Calculated properties

crystal	symmetry	system	method	remark	result
Y<sub>3</sub>LaO<sub>6</sub>	R32, #155	ordered R3 structure with 38% unlike-atom pairs	GGA-PBEsol	-	E − E(R3 order, 50% unlike pairs) 3.780 meV/atom
Ga3AlPAs3	R3m	-1% biaxial strain in the (0001) plane	GGA-PBEsol	-	strain perpendicular to the (0001) plane 0.485 %
Mg5Zn2O7	C2/m	-	GGA-PBEsol	doubtful: it includes the strain energy of another functional's geometry	ΔH<sub>f</sub> -2.46 eV/atom
Co2WTeO8	P2	-	r2SCAN+rVV10	-	largest local spin magnetic moment μ<sub>spin</sub> 2.694 μ_B
vacancy-ordered double perovskite SnCs<sub>2</sub>Br<sub>6</sub>	Fm-3m, #225	-	r²SCAN	-	ΔH<sub>f</sub> -1.57 eV/atom
HAsTe<sub>3</sub>	R-3, #148	under an applied pressure of 1 GPa	vdW-DF	-	atomic volume 26.0 Å3/atom
AlInCdO<sub>4</sub>	R3m, #160	uniaxial [0001] strain of +1%	GGA-PBE	doubtful: the differences between the cells may be largely numerical noise or rounding	conduction-band effective mass 0.21 mₑ
InGa3Se3S	P3m1	+2.25% biaxial strain in the (0001) plane	PBE+D3(BJ)	-	atomic volume 25.6 Å3/atom
ZrBaTe<sub>3</sub>	P6<sub>3</sub>/mmc, #194	-	MACE-MPA-0 (machine-learned potential)	-	atomic volume 34.3 Å3/atom
NbLuN<sub>2</sub>Br<sub>2</sub>	-	freestanding sheet	HSE	-	calculated direct band gap 1.664 eV
AlGaBN<sub>3</sub>	P3m1, #156	-	r2SCAN+rVV10	-	atomic volume 9.2 Å3/atom
PdPtFeMn	Pmmm, #47	under an applied pressure of 10 GPa	r²SCAN	-	calculated band gap 0.00 eV